DFT results

crystal & system & theory & remark & result \\
\hline
clean W(110) & MoOCl4 adsorbed on a full inhibitor layer of butanethiol (bound by BuSH → C4H9S* + ½ H2; 6.1 per nm²), less one molecule per cell,, simulation cell cross-section 1.48 nm² & transition-state theory on rev-vdW-DF2//r²SCAN+rVV10 & not checked against measurements; the reference layer relaxed to a lower form; with estimated vibrations & Arrhenius parameter Ea of molecular desorption at 400 °C 3.27 eV; log10 of the first-order rate constant for molecular desorption in s⁻¹ at 250 °C -13.6; log10 of the first-order rate constant for molecular desorption in s⁻¹ at 400 °C -6.5; log10 of the first-order rate constant for molecular desorption in s⁻¹ at 550 °C -2.1 \\
amorphous HfO2 with 6.7 OH per nm² & HfCl4 adsorbed on a full inhibitor layer of butanoic acid (bound by nPrCOOH + OH* → C4H7O2* + H2O; 5.0 per nm²), 1.19 nm² cell, gas at 10 Pa & transition-state theory on r²SCAN+rVV10 & not checked against measurements; one patch of a glass that a learned potential made; with estimated vibrations & log₁₀ of the equilibrium fractional surface coverage of the undissociated molecule at 250 °C, reactions excluded -9.0 \\
amorphous MoO3 with 4.1 OH per nm² (a model of molybdenum's native oxide), carrying the product of O-H* + Ru(EtCp)(dmpd) → O-Ru(EtCp)* + Hdmpd & reaction Ru(EtCp)* + H2 → RuH* + EtCpH, 1.46 nm² cell, gas at 10 Pa & transition-state theory on optB88-vdW//r²SCAN+rVV10 & not checked against measurements; from a constrained structure, not a true saddle; one patch of a glass that a learned potential made; the precursor's own reaction is doubtful; with estimated vibrations & log10(k/s⁻¹) from the adsorbed state at 250 °C -0.2 \\
amorphous WO3 with 4.1 OH per nm² (a model of tungsten's native oxide), carrying the product of O-H* + Mo(MeCp)(CO)2(NO) → O-Mo(CO)2(NO)* + MeCpH & H2 adsorbed, simulation cell cross-section 1.46 nm² & transition-state theory on HSE06-D3(BJ)//r²SCAN+rVV10 & not checked against measurements; includes a rearrangement of the surface; one patch of a glass that a learned potential made; the precursor's own reaction is doubtful & log10 of the first-order rate constant for molecular desorption in s⁻¹ at 150 °C 11.5; log10 of the first-order rate constant for molecular desorption in s⁻¹ at 250 °C 12.2; log10 of the first-order rate constant for molecular desorption in s⁻¹ at 350 °C 12.7; log10 of the first-order rate constant for molecular desorption in s⁻¹ at 450 °C 13.0 \\
amorphous Al2O3 with 7.2 OH per nm² & reaction O-H* + MoCl5 → O-MoCl4* + HCl at a full inhibitor layer of FC6H4NH2 (bound by FC6H4NH2 + OH* → C6H5NF* + H2O; 3.6 per nm²), 1.11 nm² cell & HSE06-D3(BJ)//r²SCAN+rVV10 & not checked against measurements; from a constrained structure, not a true saddle; one patch of a glass that a learned potential made; the slab has a lower form & transition-state energy referenced to the reactants at infinite separation 0.77 eV; ΔE‡ shift of the TS level by the inhibitor (inhibited − uninhibited, best site on each) 2.21 eV \\
NH2/H-terminated Si(100)-(2×1) (one of each per dimer, all NH2 on the same side of the dimer row) & reaction Si-H* + MoOCl4 → Si-MoOCl3* + HCl, 1.18 nm² periodic slab, gas held at 10 Pa & transition-state theory on HSE06-D3(BJ)//r²SCAN+rVV10 & r2SCAN+rVV10 missed its lab check on sticking probabilities; an electron probably moves on adsorption; with estimated vibrations & log10(k/s⁻¹) from the adsorbed state at 250 °C 2.3 \\
OH-terminated wurtzite ZnO(0001) with a bridging hydroxyl density of 5.6 nm⁻² & reaction C3H9OSi* + H* → C3H10OSi at a full inhibitor layer of (dimethylamino)trimethylsilane (bound by SiMe3(NMe2) + H* → SiC3H9* + C2H7N; 2.8 per nm²), simulation cell cross-section 1.44 nm² & optB88-vdW//r²SCAN+rVV10 & r2SCAN+rVV10 missed its lab check on layers' densities and losses; the polar slab has an unscreened field & reaction energy with products adsorbed 1.01 eV; reaction energy to the separated products 2.65 eV; product desorption energy 1.64 eV \\
clean Co(0001) & tricarbonyl(trimethylenemethane)ruthenium adsorbed on a full inhibitor layer of butanal (bound by butanal → C4H7O* + ½ H2; 6.1 per nm²), 1.47 nm² periodic slab, gas held at 10 Pa & transition-state theory on optB88-vdW//r²SCAN+rVV10 & not checked against measurements; with estimated vibrations & log₁₀ of the equilibrium fractional surface coverage of the undissociated molecule at 250 °C, reactions excluded -9.6 \\
amorphous SiO2 with 4.1 OH per nm² & reaction O-[C3H9Si]* + LaCp3 → O-La(C5H5)2* + [C3H9Si]C5H5 (LaCp3 = tris(cyclopentadienyl)lanthanum) at a full inhibitor layer of (dimethylamino)trimethylsilane (bound by SiMe3(NMe2) + H* → SiC3H9* + C2H7N; 2.8 per nm²), less one molecule per cell,, 1.45 nm² cell, gas at 10 Pa & transition-state theory on r²SCAN+rVV10 & not checked against measurements; one patch of a glass that a learned potential made; the slab has a lower form; with estimated vibrations & log10 of the site-normalised net rate (s⁻¹) at 150 °C, parallel reactions not considered -27.9; log10 of the site-normalised net rate (s⁻¹) at 250 °C, parallel reactions not considered -23.0; log10 of the site-normalised net rate (s⁻¹) at 350 °C, parallel reactions not considered -19.7 \\
Cu(100)-c(2×2)-Cl (fourfold hollow sites) & RuO4 adsorbed, simulation cell cross-section 1.01 nm² & transition-state theory on r²SCAN+rVV10 & not checked against measurements & Arrhenius parameter Ea of molecular desorption at 250 °C 0.25 eV; lg(A/s⁻¹) for desorption of the undissociated molecule, T = 250 °C 14.8; log10 of the first-order rate constant for molecular desorption in s⁻¹ at 150 °C 11.8; log10 of the first-order rate constant for molecular desorption in s⁻¹ at 250 °C 12.4; log10 of the first-order rate constant for molecular desorption in s⁻¹ at 350 °C 12.8; log10 of the first-order rate constant for molecular desorption in s⁻¹ at 450 °C 13.1 \\
clean Ru(0001) & reaction [C5H7O2]* + HfCp2Me2 → Me* + [C5H7O2]Hf(C5H5)2Me* (HfCp2Me2 = bis(cyclopentadienyl)dimethylhafnium) at a full inhibitor layer of acetylacetone (enol) (bound by Hacac → C5H7O2* + ½ H2; 2.5 per nm²), less one molecule per cell,, 1.57 nm² periodic slab, gas held at 10 Pa & transition-state theory on r²SCAN+rVV10 & not checked against measurements; from a constrained structure, not a true saddle; with estimated vibrations & log10 of the attempt frequency for reaction from the adsorbed state in s⁻¹ at 250 °C 13.1; log10(k/s⁻¹) from the adsorbed state at 250 °C 4.9 \\
AlN(0001), with NH2 on three in four of the top Al atoms and NH3 on the rest, carrying the product of Mo(cht)(CO)3 → Mo(cht)(CO)2* + CO & H2 adsorbed, 1.00 nm² cell, gas at 10 Pa & transition-state theory on r²SCAN+rVV10 & not checked against measurements; the polar slab has an unscreened field & log₁₀ of the equilibrium fractional surface coverage of the undissociated molecule at 250 °C, reactions excluded -7.2 \\
Mo(110), with half a layer of O in threefold hollows (2×1) & reaction [C4H9S]* + MoCl5 → Cl* + [C4H9S]MoCl4* at a full inhibitor layer of butanethiol (bound by BuSH → C4H9S* + ½ H2; 5.0 per nm²), less one molecule per cell,, 1.82 nm² cell & rev-vdW-DF2//r²SCAN+rVV10 & not checked against measurements; the reference layer relaxed to a lower form & ΔE, separated reactants → adsorbed products -1.17 eV; reaction energy from the separated reactants to the separated products 0.31 eV \\
O-covered TiN(111) (1 ML O in the sites the next N layer would occupy), 1/3 of the O carrying H & reaction C5H13O3Si* + H2O → C5H14O3Si + OH* at a full inhibitor layer of trimethoxy(propyl)silane (bound by Si(nPr)(OMe)3 + H* → SiC5H13O2* + CH4O; 1.8 per nm²), 1.62 nm² periodic slab, gas held at 10 Pa & transition-state theory on rev-vdW-DF2//r²SCAN+rVV10 & r2SCAN+rVV10 missed its lab check on layers' densities and losses; a higher saddle may lie on the way & log10 of the site-normalised net rate (s⁻¹) at 150 °C, parallel reactions not considered -20.5; log10 of the site-normalised net rate (s⁻¹) at 250 °C, parallel reactions not considered -16.3; log10 of the site-normalised net rate (s⁻¹) at 350 °C, parallel reactions not considered -13.4; log10 of the site-normalised net rate (s⁻¹) at 450 °C, parallel reactions not considered -11.4 \\
clean Ru(0001) surface versus an a-SiO2 surface with 4.1 OH groups per nm² & initial uptake of dicobalt hexacarbonyl tert-butylacetylene with no inhibitor, precursor pressure of 10 Pa & transition-state theory on optB88-vdW//r²SCAN+rVV10 (no better than guessing on published processes) & r2SCAN+rVV10 missed its lab check on sticking probabilities; first steps on ideal surfaces, not a film's selectivity; one patch of a glass that a learned potential made; the slab has a lower form; this approach missed its lab check on selectivity; uptake on Ru(0001) may be too high; uptake on SiO2 is rough & log10[uptake rate on Ru(0001) / uptake rate on SiO2] at 150 °C 8.5; log10[uptake rate on Ru(0001) / uptake rate on SiO2] at 250 °C 7.7; log10[uptake rate on Ru(0001) / uptake rate on SiO2] at 350 °C 7.2 \\
clean Cu(110) surface versus an a-HfO2 surface with 6.7 OH groups per nm² & initial uptake of MoO2Cl2 with no inhibitor, precursor pressure of 10 Pa & transition-state theory on r²SCAN+rVV10 (no better than guessing on published processes) & this method missed its lab check on sticking probabilities; first steps on ideal surfaces, not a film's selectivity; one patch of a glass that a learned potential made; this approach missed its lab check on selectivity; uptake on Cu(110) may be too high & log10[uptake rate on Cu(110) / uptake rate on HfO2] at 250 °C 0.0; log10[uptake rate on Cu(110) / uptake rate on HfO2] at 400 °C 0.0; log10[uptake rate on Cu(110) / uptake rate on HfO2] at 550 °C 0.0 \\